DFT results

Crystal, Method, Remark, Result
Al0.6875Ga0.3125Sb/In0.0625Al0.9375As0.375Sb0.625 on InAs(001), HSE06+SOC, -, conduction band offset ΔEc (positive if lower in Al0.6875Ga0.3125Sb) -0.194 eV; valence band offset ΔEv (positive if lower in In0.0625Al0.9375As0.375Sb0.625) 0.298 eV; computed bandgap of Al0.6875Ga0.3125Sb 1.298 eV; computed bandgap of In0.0625Al0.9375As0.375Sb0.625 1.402 eV
"I-42d CdSiAs2(101) on I-42d ZnSnP2(101), fit 2", DFT-HSE06, not checked against measurements, valence band offset ΔEv (positive if lower in ZnSnP2) 0.18 eV; conduction band offset ΔEc (positive if lower in ZnSnP2) -0.07 eV